* Na2Ru(OH)6 (P-3, trigonal): r2SCAN+rVV10 Vzz at the Na nucleus 0.86 ×10²¹ V/m², asymmetry parameter of the electric field gradient at Na 0.00, absolute value of the nuclear quadrupole coupling constant of sodium 2.16 MHz, highest-frequency Na NQR line 1.08 MHz, Vzz at the Ru nucleus -23.5 ×10²¹ V/m², asymmetry parameter of the electric field gradient at Ru 0.02
* ZnGa5Al4 (C2/m, monoclinic): r²SCAN Vzz at the Zn nucleus 3.02 ×10²¹ V/m², asymmetry parameter of the electric field gradient at Zn 0.45, absolute value of the nuclear quadrupole coupling constant of zinc 8.90 MHz, highest-frequency Zn NQR line 2.57 MHz
* RaGdFe2O5 (P4/mmm): r2SCAN+U Vzz at the Ra nucleus 21.4 ×10²¹ V/m², asymmetry parameter of the electric field gradient at Ra 0.03, Vzz at the Gd nucleus 1.34 ×10²¹ V/m², asymmetry parameter of the electric field gradient at Gd 0.36, absolute value of the nuclear quadrupole coupling constant of gadolinium 41.1 MHz, highest-frequency Gd NQR line 21.0 MHz
* C22H32N12O10Zn (P-1, triclinic): r2SCAN+rVV10 Vzz at the Zn nucleus 2.02 ×10²¹ V/m², asymmetry parameter of the electric field gradient at Zn 0.55, absolute value of the nuclear quadrupole coupling constant of zinc 5.97 MHz, highest-frequency Zn NQR line 1.70 MHz
* Fr2RbBiCl6 (P21/c, monoclinic): r2SCAN+rVV10 Vzz at the Bi nucleus 1.39 ×10²¹ V/m², asymmetry parameter of the electric field gradient at Bi 1, absolute value of the nuclear quadrupole coupling constant of bismuth 14.2 MHz, highest-frequency Bi NQR line 2.16 MHz
* Na2LiCrF6 (P21/c, monoclinic): r2SCAN+U Vzz at the Na nucleus -0.58 ×10²¹ V/m², asymmetry parameter of the electric field gradient at Na 0.31, absolute value of the nuclear quadrupole coupling constant of sodium 1.45 MHz, highest-frequency Na NQR line 0.737 MHz, Vzz at the Li nucleus 0.016 ×10²¹ V/m², asymmetry parameter of the electric field gradient at Li 0.84
* BaPdAuAl2 (P4/nmm, tetragonal): r²SCAN Vzz at the Ba nucleus 0.36 ×10²¹ V/m², asymmetry parameter of the electric field gradient at Ba 0.00, absolute value of the nuclear quadrupole coupling constant of barium 2.06 MHz, highest-frequency Ba NQR line 1.03 MHz, Vzz at the Pd nucleus 10.5 ×10²¹ V/m², asymmetry parameter of the electric field gradient at Pd 0.00
* Nb4AlSb2 (I4/mcm, tetragonal): r²SCAN Vzz at the Nb nucleus 5.26 ×10²¹ V/m², asymmetry parameter of the electric field gradient at Nb 0.91, absolute value of the nuclear quadrupole coupling constant of niobium 40.7 MHz, highest-frequency Nb NQR line 6.30 MHz, Vzz at the Al nucleus 0.90 ×10²¹ V/m², asymmetry parameter of the electric field gradient at Al 0.00
* C14H13BrF4N2O (P-1): r2SCAN+rVV10 Vzz at the O nucleus 15.5 ×10²¹ V/m², asymmetry parameter of the electric field gradient at O 0.42, absolute value of the nuclear quadrupole coupling constant of oxygen 9.58 MHz, highest-frequency O NQR line 2.78 MHz, Vzz at the Br nucleus 86.2 ×10²¹ V/m², asymmetry parameter of the electric field gradient at Br 0.08
* Pd2SnSb (P-6m2, hexagonal): r²SCAN Vzz at the Sb nucleus 1.34 ×10²¹ V/m², asymmetry parameter of the electric field gradient at Sb 0.00, absolute value of the nuclear quadrupole coupling constant of antimony 17.7 MHz, highest-frequency Sb NQR line 5.30 MHz
* La3Au2Sn2 (C2/m, monoclinic): r²SCAN Vzz at the Sn nucleus 16.5 ×10²¹ V/m², asymmetry parameter of the electric field gradient at Sn 0.65
* La5Pd2Pt5 (C2/m, monoclinic): r²SCAN Vzz at the Pd nucleus 11.0 ×10²¹ V/m², asymmetry parameter of the electric field gradient at Pd 0.38, absolute value of the nuclear quadrupole coupling constant of palladium 176 MHz, highest-frequency Pd NQR line 51.4 MHz